DFT results

SnPtSSe3 in Pm, sheet, 1 layer / hybrid DFT (HSE06) / calculated E_g^dir 1.925 eV
InAl₂P₂As in P3m1 / DFT-PBEsol / length of lattice vector a 4.013 Å / lattice parameter c 9.828 Å